First-principles data

Calculations on CoH₆Li₃ [No. 12] with r2SCAN yield a density of 2.01 g/cm³, an energy above competing phases of 25 meV/atom and a cohesive energy of 2.71 eV/atom.
With r2SCAN+rVV10, we obtain for Bi₅Ge₄Hf [No. 123] a density of 9.18 g/cm³, an energy above competing phases of 399 meV/atom, a cohesive energy of 3.32 eV/atom and a states at Fermi level of 0.67 per eV per atom.
With r2SCAN, we obtain for La₅OSi₂Sn [No. 140] a density of 5.72 g/cm³, an energy above competing phases of -23 meV/atom, a cohesive energy of 5.25 eV/atom and a states at Fermi level of 0.62 per eV per atom.
Calculations on CoLaO₅Sr₂ [No. 69] with r2SCAN+U yield a density of 5.70 g/cm³ and an energy above competing phases of 42 meV/atom.
Calculations on C₂CuNi₂ [No. 127] with r2SCAN yield a density of 7.59 g/cm³, an energy above competing phases of 515 meV/atom, a cohesive energy of 5.17 eV/atom and a states at Fermi level of 0.42 per eV per atom.
With r2SCAN, we obtain for PtAuZnGa3 [P4/nmm] a density of 10.30 g/cm³, an energy above competing phases of 8 meV/atom, a cohesive energy of 3.58 eV/atom and a states at Fermi level of 0.33 per eV per atom.
Calculations on AgAsMoS [No. 187] with r2SCAN+rVV10 yield a density of 7.11 g/cm³, a cohesive energy of 4.14 eV/atom and a states at Fermi level of 0.492 per eV per atom.
With r2SCAN+rVV10, we obtain for FeS₆Sc₂Ta [No. 162] a density of 4.46 g/cm³, an energy above competing phases of 124 meV/atom and a cohesive energy of 5.48 eV/atom.
With r2SCAN+rVV10, we obtain for CaMoO₃ [No. 74] a density of 5.15 g/cm³, a cohesive energy of 6.00 eV/atom and a states at Fermi level of 0.311 per eV per atom. Measurements on CaMoO3 (perovskite type, Pnma) find a density of 5.171 g/cm³ (X-ray cell volume).
With r2SCAN, we obtain for Au₂GaSi₂ [No. 11] a density of 8.92 g/cm³, an energy above competing phases of 27 meV/atom, a cohesive energy of 3.87 eV/atom and a states at Fermi level of 0.21 per eV per atom.
Calculations on Ca₈La₄N₁₈Ni₃Ti₆ [No. 139] with r2SCAN yield a density of 4.61 g/cm³, an energy above competing phases of 18 meV/atom, a cohesive energy of 5.55 eV/atom and a states at Fermi level of 0.16 per eV per atom.
Calculations on NiP₂Se₇ [No. 19] with r2SCAN+rVV10 yield a density of 4.61 g/cm³, an energy above competing phases of 37 meV/atom and a cohesive energy of 3.21 eV/atom.
With r2SCAN, we obtain for Y2PdAs2 [P63/mmc] a density of 6.53 g/cm³, an energy above competing phases of 24 meV/atom, a cohesive energy of 5.10 eV/atom and a states at Fermi level of 0.25 per eV per atom.
With r2SCAN, we obtain for NaNbO3 [P63/mmc] a density of 3.95 g/cm³, an energy above competing phases of 528 meV/atom, a cohesive energy of 5.42 eV/atom and a states at Fermi level of 0.12 per eV per atom. Measurements on NaNbO3 (orthorhombic, Pbcm) find a density of 4.55 g/cm³.
With r2SCAN, we obtain for Fe2(P2O7)Cl2 [P-3] a density of 2.05 g/cm³, an energy above competing phases of 29 meV/atom and a cohesive energy of 4.87 eV/atom.
Calculations on NiCu2GeP4 [I-4] with r2SCAN+rVV10 yield a density of 4.59 g/cm³, an energy above competing phases of 248 meV/atom, a cohesive energy of 3.93 eV/atom and a states at Fermi level of 0.57 per eV per atom.
With r2SCAN+rVV10, we obtain for In₂PdSe₆Si [No. 144] a density of 5.21 g/cm³, an energy above competing phases of 91 meV/atom and a cohesive energy of 3.55 eV/atom.
Calculations on L12 Rh₃Sc with r2SCAN yield a density of 9.93 g/cm³, an energy above competing phases of -45 meV/atom, a cohesive energy of 5.73 eV/atom and a states at Fermi level of 0.87 per eV per atom.
With r2SCAN+rVV10, we obtain for BiMoO₃ [No. 1] a density of 7.61 g/cm³, an energy above competing phases of 59 meV/atom, a cohesive energy of 5.14 eV/atom and a states at Fermi level of 0.22 per eV per atom.
Calculations on GaGe₃N₅ [No. 33] with r2SCAN yield a density of 5.35 g/cm³, an energy above competing phases of 52 meV/atom and a cohesive energy of 4.49 eV/atom.
Calculations on ZnHfN [P3m1] with r2SCAN yield a density of 10.19 g/cm³, an energy above competing phases of 323 meV/atom, a cohesive energy of 5.16 eV/atom and a states at Fermi level of 0.19 per eV per atom.
With r2SCAN, we obtain for BRu₂V [No. 14] (no spin) a density of 9.61 g/cm³, a cohesive energy of 6.21 eV/atom and a states at Fermi level of 0.563 per eV per atom.
With r2SCAN+rVV10, we obtain for FeGeScSe₅ [No. 8] a density of 4.73 g/cm³, an energy above competing phases of 65 meV/atom and a cohesive energy of 4.12 eV/atom.
With r2SCAN+rVV10, we obtain for Pd₂RuSnTe₆ [No. 11] a density of 8.10 g/cm³, an energy above competing phases of 31 meV/atom, a cohesive energy of 3.76 eV/atom and a states at Fermi level of 0.31 per eV per atom.
With r2SCAN, we obtain for La₃MoO₆ [No. 193] a density of 5.42 g/cm³, an energy above competing phases of 258 meV/atom and a cohesive energy of 6.48 eV/atom.
Calculations on C₃Hf₄N₂ReTa₂ [No. 194] with r2SCAN yield a density of 14.43 g/cm³, an energy above competing phases of 120 meV/atom, a cohesive energy of 7.91 eV/atom and a states at Fermi level of 0.32 per eV per atom.
With r2SCAN, we obtain for AsFeInO₅Th₂ [No. 11] a density of 7.94 g/cm³, an energy above competing phases of 92 meV/atom, a cohesive energy of 6.39 eV/atom and a states at Fermi level of 0.06 per eV per atom.
With r2SCAN, we obtain for Pd5Se8 [F-43m] a density of 6.70 g/cm³, an energy above competing phases of 45 meV/atom, a cohesive energy of 3.43 eV/atom and a states at Fermi level of 0.31 per eV per atom.
Calculations on CuO₆V₂Zn [No. 2] with r2SCAN+U yield a density of 4.63 g/cm³ and an energy above competing phases of 62 meV/atom.
With r2SCAN+U+rVV10, we obtain for BiCoGeO5 [P21/c] a density of 6.61 g/cm³ and an energy above competing phases of 104 meV/atom.
Calculations on MoNiO₆Ti [No. 15] with r2SCAN+U yield a density of 4.70 g/cm³ and an energy above competing phases of 62 meV/atom.
With r2SCAN+rVV10, we obtain for antimony selenoiodide (SbSeI) [No. 62] a density of 5.67 g/cm³, an energy above competing phases of -42 meV/atom and a cohesive energy of 2.68 eV/atom. Experiment gives SbSeI (Pnma) a density of 5.88 g/cm³ (298 K, X-ray).